Calculated properties

Calculations on AlB2-type MgB2 (space group P6/mmm) (r2SCAN structure) with HSE yield an a-axis ρ₀λ figure of merit in the constant-mean-free-path approximation of 9.38 ×10⁻¹⁶ Ω m², a c-axis ρ₀λ figure of merit in the constant-mean-free-path approximation of 10.6 ×10⁻¹⁶ Ω m² and a ρλ (constant λ, from direction-averaged σ) of 9.76 ×10⁻¹⁶ Ω m².

Calculations on Au2InGa2 (space group #194) (r2SCAN structure) with LAK yield an a-axis ρ₀λ figure of merit in the constant-mean-free-path approximation of 10.5 ×10⁻¹⁶ Ω m², a c-axis ρ₀λ figure of merit in the constant-mean-free-path approximation of 20.4 ×10⁻¹⁶ Ω m² and a ρλ (constant λ, from direction-averaged σ) of 12.5 ×10⁻¹⁶ Ω m².

With r²SCAN, we obtain for CsCl-type LuCd (r2SCAN structure) a product of bulk resistivity and electron mean free path, ρ₀λ, for constant mean free path of 12.1 ×10⁻¹⁶ Ω m².

With HSE, we obtain for Zr4NiP (space group #124) (r2SCAN structure) an a-axis ρ₀λ figure of merit in the constant-mean-free-path approximation of 22.4 ×10⁻¹⁶ Ω m², a c-axis ρ₀λ figure of merit in the constant-mean-free-path approximation of 15.3 ×10⁻¹⁶ Ω m² and a ρλ (constant λ, from direction-averaged σ) of 19.4 ×10⁻¹⁶ Ω m².

With r2SCAN+SOC, we obtain for Sr2Pd2Al (space group Fdd2) (r2SCAN structure, axes c < a < b) an a-axis ρ₀λ figure of merit in the constant-mean-free-path approximation of 35.2 ×10⁻¹⁶ Ω m², a resistivity–mean free path product for transport along b, constant-λ approximation of 21.6 ×10⁻¹⁶ Ω m², a c-axis ρ₀λ figure of merit in the constant-mean-free-path approximation of 41.2 ×10⁻¹⁶ Ω m² and a ρλ (constant λ, from direction-averaged σ) of 30.3 ×10⁻¹⁶ Ω m².

Calculations on C40 NbSi2 (r2SCAN structure) with r2SCAN+SOC yield an a-axis ρ₀λ figure of merit in the constant-mean-free-path approximation of 20.2 ×10⁻¹⁶ Ω m², a c-axis ρ₀λ figure of merit in the constant-mean-free-path approximation of 20.1 ×10⁻¹⁶ Ω m² and a ρλ (constant λ, from direction-averaged σ) of 20.2 ×10⁻¹⁶ Ω m².

With RPBE, we obtain for Zr2Si (space group I4/mcm) (remark: not checked against measurements) an a-axis ρ₀λ figure of merit in the constant-mean-free-path approximation of 27.4 ×10⁻¹⁶ Ω m², a c-axis ρ₀λ figure of merit in the constant-mean-free-path approximation of 11.1 ×10⁻¹⁶ Ω m² and a direction-averaged ρ₀λ product (constant mean free path approximation) of 18.4 ×10⁻¹⁶ Ω m².

Calculations on E-phase TiNiSi (r2SCAN structure, axes b < a < c) with r²SCAN yield an a-axis ρ₀λ figure of merit in the constant-mean-free-path approximation of 139 ×10⁻¹⁶ Ω m², a resistivity–mean free path product for transport along b, constant-λ approximation of 80.8 ×10⁻¹⁶ Ω m², a c-axis ρ₀λ figure of merit in the constant-mean-free-path approximation of 132 ×10⁻¹⁶ Ω m² and a ρλ (constant λ, from direction-averaged σ) of 111 ×10⁻¹⁶ Ω m².

With GGA-PBEsol, we obtain for 6R-CaGe2 (space group R-3m) (r2SCAN structure) an a-axis ρ₀λ figure of merit in the constant-mean-free-path approximation of 60.4 ×10⁻¹⁶ Ω m², a c-axis ρ₀λ figure of merit in the constant-mean-free-path approximation of 91.1 ×10⁻¹⁶ Ω m² and a ρλ (constant λ, from direction-averaged σ) of 68.1 ×10⁻¹⁶ Ω m².

With r²SCAN, we obtain for CaIn2 (space group #194) (r2SCAN structure) an a-axis ρ₀λ figure of merit in the constant-mean-free-path approximation of 61.4 ×10⁻¹⁶ Ω m², a c-axis ρ₀λ figure of merit in the constant-mean-free-path approximation of 133 ×10⁻¹⁶ Ω m² and a ρλ (constant λ, from direction-averaged σ) of 74.8 ×10⁻¹⁶ Ω m².

Calculations on CaPdPb (space group P-62m) (r2SCAN structure) with LAK yield an a-axis ρ₀λ figure of merit in the constant-mean-free-path approximation of 23.1 ×10⁻¹⁶ Ω m², a c-axis ρ₀λ figure of merit in the constant-mean-free-path approximation of 17.2 ×10⁻¹⁶ Ω m² and a ρλ (constant λ, from direction-averaged σ) of 20.7 ×10⁻¹⁶ Ω m².

With r2SCAN+SOC, we obtain for LaIr3 (space group #166) (r2SCAN structure) an a-axis ρ₀λ figure of merit in the constant-mean-free-path approximation of 22.2 ×10⁻¹⁶ Ω m², a c-axis ρ₀λ figure of merit in the constant-mean-free-path approximation of 24.5 ×10⁻¹⁶ Ω m² and a ρλ (constant λ, from direction-averaged σ) of 22.9 ×10⁻¹⁶ Ω m².